Simulation summary

## V6SiB (#26)
DFT (r2SCAN) results
density: 5.81 g/cm³
energy above competing phases: 164 meV/atom
cohesive energy: 5.21 eV/atom
states at Fermi level: 0.59 per eV per atom

## SrGeO2 (P-1)
DFT (r2SCAN) results
net magnetic moment: 0.00 μB per atom

## FeMoO4 (#4)
r2SCAN+U results
volume: 10.8 Å³ per atom

## SmCrS3 (#62)
hybrid DFT (HSE06) results
remark: 4f levels left out
computed band gap: 1.06 eV

## RhZrSbSe5 (#186)
r2SCAN+rVV10 results
formation energy: -0.72 eV per atom

## SiNBr (#61)
rev-vdW-DF2 results
density: 3.54 g/cm³
energy above competing phases: 8 meV/atom

## Cu3WSe5 (#147)
r2SCAN+rVV10 results
formation energy: -0.28 eV per atom

## ZnGa2SiS6 (Pna21)
r2SCAN+rVV10 results
net magnetic moment: 0.00 μB per atom

## VMn3Co8Si4 (100) surface (#221)
DFT (r2SCAN) results
surface energy: 2.72 J/m²

## Na2HgSn (P4/nmm)
DFT (r2SCAN) results
formation energy: -0.20 eV per atom

## CaMnO3 (#62)
r2SCAN with spin-orbit coupling results
weak moment per magnetic atom: 0.075 μB
canting angle: 1.50 °

## ErRu3O9 (#164), bands: r2scan
constrained RPA (on r2SCAN's bands without spin) results
repulsion U in the frontier d bands by constrained RPA: 2.7 eV
Hund's coupling J in the frontier d bands by constrained RPA: 0.26 eV
ratio U/W of the frontier d bands by constrained RPA: 1.16
ratio of the cost of moving an electron between two ions to its orbitals' spread by hopping: 1.23

## chalcopyrite ZnGeAs2 (101) surface (#122)
DFT (r2SCAN) results
surface energy: 0.75 J/m²

## FeO (#131)
r2SCANh results
net magnetic moment: 0.00 μB per atom

## CaAlGe3 (#166)
DFT (r2SCAN) results
formation energy: -0.37 eV per atom

## Gd4PdO7 (#12)
DFT (r2SCAN) results
volume: 13.8 Å³ per atom

## TiVN2 (#141)
DFT (r2SCAN) results
formation energy: -1.62 eV per atom

## Mn3FeB2 (111) surface (#42)
DFT (r2SCAN) results
surface energy: 2.39 J/m²

## C16TeS2 (#2)
r2SCAN+rVV10 results
density: 2.62 g/cm³
energy above competing phases: 29 meV/atom
cohesive energy: 6.92 eV/atom
states at Fermi level: 0.00 per eV per atom

## LaPa3O4 (#221)
DFT (r2SCAN) results
net magnetic moment: 0.00 μB per atom

## Li2CuVO4 (#74)
r2SCAN+U results
swelling with the Li, against the emptied crystal: 2.2 %
mean voltage for removing all the Li: 3.75 V
mean binding energy of the Li: 3.75 eV
energy above rivals with all the Li removed: 255 meV per atom

## TeS2 (#5), light: 520, lifetime: 1, gap: HSE06, bands: semilocal
AMSET (on r2SCAN's bands) results
mobility of electrons in the cell: 22.0 cm²/(V s)
mobility of holes in the cell: 44.6 cm²/(V s)

## PtO(OH)2 (#19)
DFT (r2SCAN) results
formation energy: -0.75 eV per atom

## Fe8Rh3Pd (#123)
r2SCAN+DMFT at 600 K with a fixed double counting results
magnetic ions' share of the states at the poorer edge of the gap by DMFT, taken as 0 if there is no gap or a wide band sets it: 0.00 %
mean lasting moment of the Fe atoms by DMFT: 2.42 μB

## WSe3 (#19)
r2SCAN+rVV10 results
formation energy: -0.44 eV per atom

## NiCoMoS4 (#59)
r2SCAN+rVV10 results
net magnetic moment: 0.00 μB per atom

## Sr4O3 (#12)
DFT (r2SCAN) results
remark: the magnetic order is undecided
largest atomic moment: 0.09 μB
magnetisation: 0.01 T
size of the spin polarisation at Fermi level: 22 %

## BaSr3Fe6O12Te2 (C2/m)
DFT (r2SCAN) results
net magnetic moment: 0.00 μB per atom

## Mo3C2 (#167)
DFT (r2SCAN) results
shear modulus: 105 GPa
Young's modulus: 283 GPa

## AlMoO3 (#194)
r2SCAN+U results
volume: 10.6 Å³ per atom

## fluorite-type SrBr2
derived from diffusion Monte Carlo on cohesion (with LDA's fixed nodes) and from the RPA on formation and cohesion (on r2SCAN's orbitals) results
shortfall of the RPA's cohesive energy: 0.26 eV per atom

## S (P3121)
r2SCAN+D4 results
bulk modulus: 16 GPa
measured: S (orthorhombic, Fddd): bulk modulus = 7.61 GPa